Formula & Space group & Functional & Remark & Highest-frequency Γ mode without LO–TO splitting [cm^-1] \\
\hline
Au5CuBi4 & I4 & GGA-PBEsol & without LO-TO splitting & 188 \\
CoFeMnTi & #216 & GGA-PBEsol & without LO-TO splitting & 270 \\
InGa4AsSb4 & Cm & PET-MAD-S 1.6 (machine-learned potential) & without LO-TO splitting & 238 \\
InIr$_4$Se$_8$ & #216 & PET-MAD-S 1.6 (machine-learned potential) & without LO-TO splitting & 231 \\